Within PET-OMat-S (machine-learned potential), L12 Ni₃Fe(111) surface (4.1 Å film) is found to have a surface energy of 2.05 J/m².
CoRh(110) surface [P4/mmm] (5.6 Å film) was studied in PBE, where its density of states within about 0.2 eV of the Fermi level equals 1.756 states/eV per atom, its spin polarisation near the Fermi level equals -23.19 % and its largest spin moment on one atom equals 1.844 μB.
Within PBE, Ge on the Ga site in Ag₂GaAlO₄ [P3̄m1] (1 in 4) (remark: doubtful: it includes the strain energy of another functional's geometry) is found to have a substitution energy of 1.33 eV.
Ge on the Sb site in Ga₄Al₂As₅Sb [Pm] (1 in 4) was studied in r²SCAN (remark: doubtful), where its substitution energy equals 0.77 eV.
InGaSe₂ [P6₃mc] was studied in rSCAN, where its hole mass (harmonic mean over directions) equals 0.216 m_e.
Within PBE, HfTiO₄(001) surface [P2/c] (10.1 Å film) (remark: doubtful: it includes the strain energy of another functional's geometry) is found to have a surface energy of 1.02 J/m².
A neutral Pt-site vacancy in PtSeTe [P3m1] (27-atom cell) was studied in PBEsol, where its density of states within about 0.4 eV of the Fermi level equals 0.386 states/eV per atom.
EuGe2-type BaSi₂ was studied in r²SCAN, where its formation energy equals -0.42 eV per atom. When BaSi2 (Pnma) is measured, the formation enthalpy is -36.6 kcal/mol (298 K).
Within PBE, a neutral Ni-site vacancy in MgNiO₂ [R3̄m] (28-atom cell) is found to have a mean outward shift of the defect site's first shell of neighbours of 0.143 Å and a largest shift of a host atom of 0.163 Å.
Within PBE+D3(BJ), Bi₂Sb₂Se₃Te₃ [Cm] is found to have a formation energy of -0.25 eV per atom.
Within PBE, MnP-type ZrTe(001) surface (3.5 Å film) is found to have a density of states within about 0.2 eV of the Fermi level of 1.559 states/eV per atom.
Within HSE06, InGaAlAs₃(112̄0) surface [P3m1] (8.3 Å film) is found to have an electron affinity of 3.69 eV.
Si on the P site (next to 2 Ga and 2 In) in InGa₂P₃ [I4̄m2] (16.7% Si) was studied in PBEsol, where its lattice constant c equals 17.24 Å, its mean distance from the doped site to its 4 nearest neighbours equals 2.473 Å and its change in volume per atom equals 1.076 %.
Within PBE, Pd substituting for Co in B2 CoAl [Pm-3m] (1 in 16) (remark: doubtful) is found to have a density of states within about 0.4 eV of the Fermi level of 0.493 states/eV per atom and a spin polarisation near the Fermi level of 2.93 %.
L12 Fe₃Ni(111) surface (8.0 Å film) was studied in WC, where its work function equals 5.04 eV.
TiTaSi₄(010) surface [Amm2] (3.5 Å film) was studied in PBEsol, where its work function equals 4.71 eV.